{"formula": "Ag2Cu5", "sg": "I4/mmm", "case": "(101) surface, 8.2 Å film", "xc": "HSE12s", "remark": "doubtful: the k-mesh, or the interpolation on it, may be too coarse", "workfunction [eV]": 4.15}
{"formula": "CoTa", "sg": "Cmcm", "case": "(0 1 0) surface, thickness t = 4.1 Å", "xc": "GGA-PBEsol", "workfunction [eV]": 3.90}
{"formula": "Ir2HfSc", "sg": "I4/mmm", "case": "(1 0 0) surface, thickness t = 4.4 Å", "xc": "optB88-vdW", "workfunction [eV]": 4.27}
{"formula": "Fe2Sc3Mg", "sg": "P4/mmm", "case": "(1 1 0) surface, thickness t = 8.8 Å", "xc": "GGA-PBEsol", "workfunction [eV]": 3.65}
{"formula": "CrTaB4", "sg": "P6/mmm", "case": "(11-20) surface, thickness t = 6.1 Å", "xc": "r²SCAN", "remark": "doubtful", "workfunction [eV]": 5.06}
{"formula": "AlPt2ScCa", "sg": "I-4m2", "case": "(1 0 0) surface, thickness t = 12.5 Å", "xc": "r²SCAN", "workfunction [eV]": 3.43}
{"formula": "Ni3Ge", "sg": "I4/mmm", "case": "(100) surface, 9.0 Å film", "xc": "SCAN+rVV10", "workfunction [eV]": 4.90}
{"formula": "Al3Cu2Ni", "sg": "P4/mmm", "case": "(1 1 0) surface, thickness t = 10.4 Å", "xc": "GGA-PBEsol", "workfunction [eV]": 4.63}